First-principles data

SevenNet-l3i5 (machine-learned potential) run on BaAlF6 in Fm-3m finished: lowest zone-centre optic mode frequency (negative when imaginary) = -94.15 cm⁻¹
PET-OMAD-S (machine-learned potential) run on orthorhombic ordered Sc0.25Ga0.25Al0.5N in Cmmm finished: lowest zone-centre optic mode frequency (negative when imaginary) = 187.6 cm⁻¹
r2SCAN run on orthorhombic V6Mo3MnCr2 in Cmmm, under uniaxial strain of -1.2% in the [010] direction finished: lowest zone-centre optic mode frequency (negative when imaginary) = 156.0 cm⁻¹
PBEsol run on Li2TiF6 in P-31m, +2.25% shear strain between [0001] and [1-100] finished: lowest zone-centre optic mode frequency (negative when imaginary) = 167.5 cm⁻¹, mean clamped-ion dielectric constant = 2.579, long-wavelength refractive index n∞ averaged over polarisation directions = 1.606
LDA run on tetragonal RuRh2Pt in I-4m2 finished: lowest zone-centre optic mode frequency (negative when imaginary) = 172.9 cm⁻¹
optB88-vdW run on hexagonal Ti2S in P6_3/mmc, constrained to the Ti2Se lattice finished: lowest zone-centre optic mode frequency (negative when imaginary) = 106.3 cm⁻¹
PET-OMAD-S (machine-learned potential) run on CdSnAsSb in I212121 finished: lowest zone-centre optic mode frequency (negative when imaginary) = 40.59 cm⁻¹, direction-averaged lattice contribution to the thermal conductivity at 300 K = 4.088 W m⁻¹ K⁻¹, mean phonon thermal conductivity κph at 300 K, excluding phonon-isotope scattering = 4.128 W m⁻¹ K⁻¹
PET-MAD-S 1.6+D3(BJ) (machine-learned potential) run on monoclinic SbSeCl in C2/m finished: lowest zone-centre optic mode frequency (negative when imaginary) = 40.38 cm⁻¹